Simulation summary

Within GGA-PBEsol, SnY₄N₂S (P6̄m2) is found to have an electronic DOS in a window of about ±0.4 eV centered on the Fermi energy of 0.322 states/eV per atom.

Sn_Al in AlZn₈Mg₃ (R3m) (1 out of 4) was studied in GGA-PBEsol (remark: doubtful), where its electronic DOS in a window of about ±0.4 eV centered on the Fermi energy equals 0.276 states/eV per atom.